DFT results

r2SCAN predicts that an O atom (bonded to 4 In at 2.12 to 2.38 Å) in amorphous indium zinc oxide with an atomic In:Zn ratio of 5:1 (melt-quench model no. 6, without defects) (remark: such values missed their lab check; a learned potential made the glass) has a C_Q (e²qQ/h) of ¹⁷O of -2.09 MHz and an asymmetry parameter of the nuclear quadrupole interaction of 0.60.

HSE06 predicts that a regular Si-Si bond with added N near the interface of SiO2 on Si(001) (0.2 Å into the amorphous SiO2 from interface 2) (remark: one site in one model) has a net magnetic moment (spin only) in charge state 0 of 1 Bohr magnetons, a length of the shortest bond formed by the N atom, with Si, charge state 0 of 1.711 Å, an atomic charge of N in the intrinsic atomic orbital basis, charge state 0 of -1.10 e and a largest local magnetic moment by Hirshfeld analysis, on Si, charge state 0 of 0.33 Bohr magnetons.

HSE06 at r²SCAN's lattice predicts that the V_{Ga}–S_{As} complex in CuAu-type In0.5Ga0.5As (In and Ga in alternate (001) planes (the real alloy is mostly random), charge -2, Cs symmetry, local vibrational mode: the highest of 2, mainly a stretch of Ga-S) has a harmonic wavenumber for a supercell of 64 lattice sites with single-k-point sampling of 290 cm^-1.

LAK on r²SCAN geometries predicts that an O atom (bonded to 3 Ga; 3.03 Å from the defect) at an O vacancy (charge 0; the missing O was bonded to 2 Ga and 1 Zn; nearest metals Ga at 1.5 Å, Ga at 1.6 Å, Zn at 2.3 Å, Zn at 3.3 Å and Ga at 3.6 Å) in amorphous gallium zinc oxide with an atomic Ga:Zn ratio of 1:1 (remark: such values missed their lab check; a learned potential made the glass) has a C_Q (e²qQ/h) of ¹⁷O of 4.60 MHz.

HSE06 predicts that a Mn_{Hf} center in ordered Hf0.5Zr0.5O2 in Pc (polar orthorhombic phase, Hf and Zr in alternate (001) planes, charge +1, spin 2, about C1 symmetry, nucleus: Hf with 7 O at 2.02 to 2.35 Å, 3.32 Å from the atom with the most spin) (remark: hardly checked against measurements for such a metal; a state with opposed spins is lower; the ground state is unsure; the isotropic part lacks core polarization) has an isotropic hyperfine coupling constant of ¹⁷⁷Hf of 2.66 MHz and a ¹⁷⁷Hf dipolar HFC A_dip (A∥ = A_iso + 2A_dip) of 0.26 MHz.

r2SCAN predicts that the H_{i}–Y_{Hf} complex in ferroelectric orthorhombic hafnia (ground-state configuration in each charge state) (remark: the supercell may bias an open shell's anisotropy; not checked against measurements) has a lowest of the three principal elastic dipole components, charge +1, Fermi level pinned to the VBM (positive = lattice dilation) of 8.2 eV, a second-largest principal value of the elastic dipole tensor P_ij at q = +1 with the Fermi level at the valence band edge (positive sign for expansion) of 14.2 eV and a maximum eigenvalue of the elastic dipole tensor P_ij for q = +1 and E_F = E_VBM (positive = expansive) of 14.5 eV.

PBEsol ΔSCF on r²SCAN geometries gives the Si_{La}–Hf_{La} complex in hexagonal lanthana (charge +2, atom: O with 1 Si at 1.68 Å, 1 Hf at 2.17 Å and 2 La at 2.55 Å, 1.7 Å from the defect) (remark: such values missed their lab check) an O 1s XPS chemical shift vs. the equivalent site in the defect-free crystal of 1.54 eV and an O 1s core-level binding energy shift relative to the average over O sites in the perfect crystal of 1.67 eV.

PBEsol ΔSCF on r²SCAN+rVV10 geometries predicts that a Si atom (in C4H12NSi; bonded to 2 H and N, and to O of the surface) of the adsorbed product of the step O-H* + SiH2(NEt2)2 → O-SiH2(NEt2)* + HNEt2 on hydroxylated w-ZnO(10-10), 3.0 OH_t + 3.0 OH_b + 3.0 H2O per nm² (adsorbed at an areal density of 0.75/nm²) (remark: not checked against measurements; the product may have lower forms) has a Si 2p3/2 core-level binding-energy shift relative to Si bonded to 2 H and 2 N in gaseous SiH2(NEt2)2 of -0.75 eV.